Calculations on the polar dissociation of an isolated NiHF molecule to NiH⁺ and F⁻ by electron impact with r2SCAN-D4//ωB97X-D3(BJ) (remark: not checked against measurements) yield an Eth (thermochemical, 0 K) of 9.80 eV. Calculations on the band of the bend of SiH bonded to three Si (2 modes per cell) at the reacting site after the step Si2H6(g) → Si2H5* + H* (at the two atoms of one dimer (bare Si and bare Si)) on otherwise H-covered Si(001)-2×1 (2.4 nm² cell) with PBEsol (remark: not checked against measurements; the product may have lower forms; rough, from few k-points) yield an integrated IR absorption intensity per cell, summed over both in-plane polarisations of 590 km/mol.